DFT results

| compound | system | functional | remark | log10 of the equilibrium fractional coverage by the intact molecule, ignoring reactions (250 °C) |
|---|---|---|---|---|
| a-SiO2 slab with 4.1 surface OH per nm² | tetrakis(ethylmethylamido)hafnium adsorbed on a full inhibitor layer of (dimethylamino)trimethylsilane (bound by SiMe3(NMe2) + H* → SiC3H9* + C2H7N; 2.8 per nm²), less one molecule per cell,, cell footprint 1.45 nm², gas pressure set to 10 Pa | transition-state theory on optB88-vdW//r2SCAN+rVV10 | not checked against measurements; one patch of a glass that a learned potential made; the slab has a lower form; with estimated vibrations | -6.0 |
| a-Ta2O5 slab with 4.7 surface OH per nm² | HfCl4 adsorbed on a full inhibitor layer of trimethoxy(propyl)silane (bound by Si(nPr)(OMe)3 + H* → SiC5H13O2* + CH4O; 1.6 per nm²), less one molecule per cell,, cell footprint 1.27 nm², gas pressure set to 10 Pa | transition-state theory on r2SCAN+rVV10 | not checked against measurements; one patch of a glass that a learned potential made; the slab has a lower form; with estimated vibrations | 0.0 |
| clean (110) surface of tungsten | HfCl4 adsorbed on a full inhibitor layer of butyl(dimethylamino)dimethylsilane (bound by SiMe2(nBu)(NMe2) → SiC8H20N* + ½ H2; 2.0 per nm²), less one molecule per cell,, cell footprint 1.48 nm², gas pressure set to 10 Pa | transition-state theory on r2SCAN+rVV10 | not checked against measurements; it binds more strongly between the inhibitors; with estimated vibrations | -7.8 |
| clean (100) surface of TiN | tetrakis(dimethylamido)molybdenum adsorbed on a full inhibitor layer of acetic acid (bound by AcOH → C2H3O2* + ½ H2; 5.6 per nm²), cell footprint 1.78 nm², gas pressure set to 10 Pa | transition-state theory on optB88-vdW//r2SCAN+rVV10 | not checked against measurements; its electronic state is in doubt; with estimated vibrations | -8.5 |
| non-crystalline Si3N4 with 4.3 surface NH2 and 4.3 surface NH per square nanometer | bis(ethylcyclopentadienyl)ruthenium adsorbed on a full inhibitor layer of benzoic acid (bound by PhCOOH + NH2* → C7H5O2* + NH3; 4.3 per nm²), less one molecule per cell,, cell footprint 1.16 nm², gas pressure set to 10 Pa | transition-state theory on rev-vdW-DF2//r2SCAN+rVV10 | not checked against measurements; one patch of a glass that a learned potential made; the slab has a lower form; with estimated vibrations | -8.4 |
| hydroxylated m-ZrO2(-111) slab carrying 4.5 bridging OH per nm² | 3-hexyne adsorbed, cell footprint 1.33 nm², gas pressure set to 10 Pa | transition-state theory on r2SCAN+rVV10 | not checked against measurements | -5.8 |
| clean (111) surface of copper | (cyclopentadienyl)tris(dimethylamido)hafnium adsorbed on a full inhibitor layer of diethyl sulfide (bound by Et2S → C4H9S* + ½ H2; 2.7 per nm²), cell footprint 1.48 nm², gas pressure set to 10 Pa | transition-state theory on r2SCAN+rVV10 | not checked against measurements; with estimated vibrations | -9.0 |
| clean (110) surface of molybdenum | tetrakis(dimethylamido)molybdenum adsorbed on a full inhibitor layer of acetic acid (bound by AcOH → C2H3O* + O* + ½ H2; 3.9 per nm²), cell footprint 1.54 nm², gas pressure set to 10 Pa | transition-state theory on rev-vdW-DF2//r2SCAN+rVV10 | not checked against measurements; the adsorbed precursor is ionized, so this holds only at about one per cell; with estimated vibrations | -5.2 |